Computed values

Crystal & Space group & Case & Functional & Remark & Result & experimental value \\
\hline
rhombohedral ordered Mg$_{0.8}$Cd$_{0.2}$S & R3m & - & LDA & - & average volume per atom 22.8 Å3/atom & - \\
monoclinic HgMoO$_{4}$ & C2/c & - & r2SCAN & - & theoretical VBM–CBM gap 2.57 eV & - \\
hexagonal Al$_{3}$CuPd$_{2}$Zr$_{3}$ & P$\bar{6}$2m & - & SevenNet-0 (machine-learned potential) & doubtful: it relaxed to a cell whose proportions differ from the given one's by over 8% & bulk elastic modulus 128 GPa & - \\
orthorhombic MoSi$_{2}$Zr & Pmc2$_{1}$ & - & PET-OMat-S (machine-learned potential) & - & enthalpy of formation -0.53 eV atom⁻¹ & - \\
Pb3ZnSeTe3 & Pm & - & MACE-MPA-0 (machine-learned potential) & without LO-TO splitting & maximum zone-center phonon frequency (no LO-TO splitting) 184 cm⁻¹ & - \\
hexagonal InSc$_{3}$ & - & - & HSE06 & - & average DOS within approximately ±0.2 eV of the Fermi level 1.230 states/eV per atom & - \\
orthorhombic CdLa$_{2}$Si$_{2}$ & Immm & - & PBEsol & - & average DOS within approximately ±0.2 eV of the Fermi level 0.912 states/eV per atom; G$_{VRH}$ 34.93 GPa; E$_{VRH}$ 89.50 GPa; intraband plasma frequency ω$_{p}$ (isotropic average) 3.309 eV; direction-averaged ρλ 15.29 10⁻¹⁶ Ω m²; Poisson's ratio from the Hill-averaged bulk and shear moduli 0.281 & - \\
orthorhombic Mg$_{2}$O$_{3}$Zn & Immm & - & HSE06+BSE & - & n$_{BSE}$(589 nm) 1.951 & - \\
trigonal Al$_{5}$InP$_{3}$Sb$_{3}$ & P3m1 & - & r2SCAN & without LO-TO splitting & maximum zone-center phonon frequency (no LO-TO splitting) 439 cm⁻¹ & - \\
orthorhombic ordered BaSe$_{0.25}$Te$_{0.75}$ & Cmmm & - & r2SCAN & without LO-TO splitting & maximum zone-center phonon frequency (no LO-TO splitting) 121 cm⁻¹ & - \\
Ni2AuIn2 & P3m1 & - & SG4 & - & average DOS within approximately ±0.2 eV of the Fermi level 0.520 states/eV per atom & - \\
CuPt-ordered In$_{0.5}$Ga$_{0.5}$As & - & - & PBEsol & - & theoretical VBM–CBM gap 0.00 eV & In0.5Ga0.5As (alloy, F-43m): band gap 0.72 eV (polycrystal, 300 K, direct, n = 5e16 to 2.5e18 cm-3, photoconductivity) \\
tetragonal CHfNZr & P4/mmm & - & PBEsol & without LO-TO splitting & maximum zone-center phonon frequency (no LO-TO splitting) 550 cm⁻¹ & - \\
Fr2SbIBr4 & I4mm & - & DD-r2SCANH & - & theoretical VBM–CBM gap 4.44 eV & - \\
cubic Au$_{3}$TaTe$_{4}$ & P$\bar{4}$3m & - & PBEsol & doubtful: two programs disagree under PBEsol & enthalpy of formation -0.18 eV atom⁻¹ & - \\
c-BP & - & [110] axis strained uniaxially by -1% & LDA & - & E$_{strain}$ 1.400 meV atom⁻¹; uniaxial stress (tension positive) -3.925 GPa & - \\
Ta3MoGe2C2 & P3m1 & - & rev-vdW-DF2 & doubtful: it includes the strain energy of another functional's geometry & enthalpy of formation -0.44 eV atom⁻¹ & - \\
tetragonal Ag$_{2}$PbS$_{4}$Sr & I$\bar{4}$2m & - & PET-OMat-S (machine-learned potential) & - & G$_{VRH}$ 11.88 GPa; E$_{VRH}$ 32.74 GPa; Poisson's ratio from the Hill-averaged bulk and shear moduli 0.377 & - \\
monoclinic Cl$_{3}$CsIKPd & Pm & - & PBEsol & doubtful & hole conductivity effective mass (directional harmonic mean) 1.859 m_e & - \\
orthorhombic ordered Ba$_{0.5}$Sr$_{0.5}$O$_{2}$ & Cmmm & - & LDA & - & average volume per atom 14.3 Å3/atom & - \\
tetragonal Cl$_{5}$Fr$_{2}$OW & I4mm & +1% biaxial strain parallel to (001) & PET-MAD-S 1.6 (machine-learned potential) & without LO-TO splitting & maximum zone-center phonon frequency (no LO-TO splitting) 968 cm⁻¹ & - \\
rhombohedral Ba$_{2}$Br$_{3}$H$_{3}$O$_{3}$Sr & R3 & ε = +2% along [11$\bar{2}$0], all other strain components zero & BEEF-vdW & - & theoretical E$_{g}$^dir 4.354 eV & - \\
rhombohedral C$_{2}$Cr$_{2}$Nb & R$\bar{3}$m & [1$\bar{1}$00] axis strained uniaxially by -0.75% & HISS & doubtful: this method may have relaxed the cell to another structure than the given one & average DOS within approximately ±0.2 eV of the Fermi level 0.548 states/eV per atom; E$_{strain}$ -13.81 meV atom⁻¹; uniaxial stress (tension positive) -3.744 GPa & - \\
tetragonal GaNRuSr$_{2}$ & P4/mmm & - & PBEsol & - & enthalpy of formation -0.40 eV atom⁻¹ & - \\
cubic Al$_{2}$PtRu & Fm$\bar{3}$m & in the PtNiAl$_{2}$ lattice & PBEsol+DMFT & - & maximum long-time d-shell magnetic moment in the paramagnetic phase 0.075 μ_B; largest instantaneous d-shell magnetic moment 1.341 μ_B; quasiparticle mass enhancement factor m*/m$_{b}$ 1.097 & - \\
Cs2H2FCl3 & Fmm2 & - & r2SCAN & - & lowest optical phonon frequency at Γ (imaginary shown as negative) 19.35 cm⁻¹ & - \\
W2Mo2S7Se & P3m1 & -1.5% biaxial strain in the (0001) plane & GFN1-xTB (tight binding) & doubtful: it relaxed to a cell whose proportions differ from the given one's by over 8% & average volume per atom 17.1 Å3/atom & - \\
orthorhombic CuIn$_{3}$La$_{4}$ & Pmm2 & [010] axis strained uniaxially by -0.5% & r2SCAN & - & lowest optical phonon frequency at Γ (imaginary shown as negative) 26.60 cm⁻¹ & - \\
cubic PdRuSi & F$\bar{4}$3m & - & PET-OMAD-S (machine-learned potential) & - & bulk elastic modulus 214 GPa & - \\
rhombohedral Cu$_{5}$Pd & R32 & - & SevenNet-l3i5 (machine-learned potential) & - & average volume per atom 12.5 Å3/atom & - \\
cubic Cr$_{4}$NbTi & F$\bar{4}$3m & - & PBEsol & - & average volume per atom 13.2 Å3/atom & - \\
TaMoCuPt & Pmmm & on the lattice of TaMoIrPt & r2SCAN & - & EPC constant λ 0.596; electron MFP at 300 K 4.632 nm & - \\